DFT results

Formula	Symmetry	System	Functional	Remark	Result
ScPt₁₂Sn₃	P4/mmm	neutral Pt vacancy defect (site 5 of 5), periodic cell with 32 atoms	r²SCAN	-	mean outward shift of the defect site's first shell of neighbours -0.042 Å; largest shift of a host atom 0.115 Å
VNbO₄	Pbcn	-	r²SCAN	-	formation energy -2.81 eV per atom
NiAs-type IrSb	-	-	optB86b-vdW	-	density of states within about 0.4 eV of the Fermi level 0.493 states/eV per atom
HfZrNbN₃	P-6m2	substitutional Sn impurity at the Hf site, substitution level 1/8	r²SCAN	-	density of states within about 0.4 eV of the Fermi level 0.267 states/eV per atom
LiO₂Cl	-	free-standing 2D crystal	HSE	-	lattice constant a 4.668 Å; height between the outermost atoms 3.772 Å
InGa₅AlSb₇	Cm	neutral Sb vacancy defect (site 5 of 7), 42 atoms per supercell, pure elements as reference	r²SCAN	doubtful	formation energy 2.08 eV
Cu2ZnGeS2Te2	Fmm2	-	LDA	-	density of states within about 0.4 eV of the Fermi level 0.174 states/eV per atom
CdRhF₆	R-3	neutral Rh self-interstitial, periodic cell with 32 atoms	r²SCAN	-	net spin moment of the cell 0.967 μB; largest spin moment on one atom 0.542 μB
SnPbCd2Br4I4	P-1	-	rVV10	doubtful: it relaxed to a cell whose proportions differ from the given one's by over 8%	calculated band gap 1.82 eV
Sc₂Se₃	P2₁/m	(010)-oriented surface, d_slab = 13.3 Å	HISS	doubtful: it includes the strain energy of another functional's geometry	surface energy 0.74 J/m²
CoTeS2	R-3m	-	LDA	doubtful: it includes the strain energy of another functional's geometry	formation energy -0.44 eV per atom
InNbO4	P2/c	Se substituting for In, 1 in 4	r²SCAN	doubtful: the result may have an error that comes from the set-up or the analysis	largest spin moment on one atom 0.246 μB
Hf₂Zn₂Ga	Cmmm	(110)-oriented surface, d_slab = 12.0 Å	r²SCAN	-	surface energy 2.16 J/m²
TaW₃S₂Se₆	Pmm2	neutral Se vacancy defect (site 1 of 3), periodic cell with 24 atoms	rVV10	-	density of states within about 0.4 eV of the Fermi level 0.414 states/eV per atom
CdFe2O4	I41/amd	neutral O interstitial, 28-atom cell, from the pure elements	r²SCAN+rVV10	-	formation energy 1.38 eV
CdZn₆Te₇	R3m	neutral Te vacancy defect (site 4 of 7), 42 atoms per supercell, pure elements as reference	r²SCAN+rVV10+SOC	doubtful: it includes the strain energy of another functional's geometry	formation energy 3.50 eV
Ca₃Ga₂Ge₄	C2/m	-	GGA-PBEsol	-	density of states within about 0.2 eV of the Fermi level 0.178 states/eV per atom; shear modulus (Hill average) 29.95 GPa; Young's modulus (Hill average) 75.88 GPa; Poisson's ratio (Hill average) 0.267; longitudinal speed of sound in a polycrystal 4.478 km/s; transverse speed of sound in a polycrystal 2.526 km/s
Ca₂Cu₃Al	P6₃/mmc	-	r²SCAN+D4	-	density of states within about 0.4 eV of the Fermi level 0.450 states/eV per atom
Pt₃Cu₂Al₃	P4mm	-	HSE	-	density of states within about 0.4 eV of the Fermi level 0.282 states/eV per atom
GaAl₅As₅Sb	Pm	substitutional Sn impurity at the As site (site 5 of 5), substitution level 1/20	HSE	doubtful: it includes the strain energy of another functional's geometry	substitution energy 2.69 eV
Ti₃Zr₂C₂N₃	C2/m	(100)-oriented surface, d_slab = 9.0 Å	r²SCAN	-	mean distance to the nearest neighbour 2.068 Å; distance between the film's outermost nuclei 7.808 Å; shortest distance between two atoms 1.967 Å
LiZnCdGaSe₄	I-4	-	HSE	-	calculated band gap 2.52 eV
Co₂In₃	P-3m1	(10-10)-oriented surface, d_slab = 11.3 Å	r²SCAN	-	surface energy 1.15 J/m²
Zr₂CuP	Amm2	substitutional Mn impurity at the Cu site, substitution level 1/7	GGA-PBEsol	doubtful: it relaxed to a cell whose proportions differ from the given one's by over 8%	density of states within about 0.4 eV of the Fermi level 0.674 states/eV per atom
Sc₂V₂O₇	C2/m	-	GGA-PBEsol	-	largest spin moment on one atom 0.770 μB
HfTaSe₂Te₂	Cm	free-standing 2D crystal, 2 ML	r²SCAN+D3(BJ)	-	mean distance to the nearest neighbour 2.681 Å; height between the outermost atoms 9.959 Å; mean spacing of the layers 6.553 Å
MnGaB	Cmmm	-	PBEsol+DMFT	-	largest lasting moment of a d shell in the paramagnet 0.368 μB; largest instantaneous moment of a d shell 1.879 μB; mass enhancement of the quasiparticles 1.488
Sr₂Pt₂Sn	C2/c	-	r²SCAN	-	volume 25.1 Å³ per atom
Zr₈Zn₃CdO₂	P1	-	r²SCAN	-	formation energy -0.98 eV per atom
Ga2PbBr6	R3	neutral Br vacancy (site 2 of 2), 36-atom cell	r²SCAN+D3(BJ)	-	mean outward shift of the defect site's first shell of neighbours -0.430 Å; largest shift of a host atom 0.487 Å
La2ZrO5	Cmcm	neutral O vacancy (next to 3 La and 1 Zr), 32-atom cell, from the pure elements	GGA-PBEsol	-	formation energy 6.51 eV
Mg₃NiO₄	Pm-3m	substitutional Pd impurity at the Ni site, substitution level 1/8	PBEsol+DMFT	-	largest lasting moment of a d shell in the paramagnet 1.876 μB; largest instantaneous moment of a d shell 1.908 μB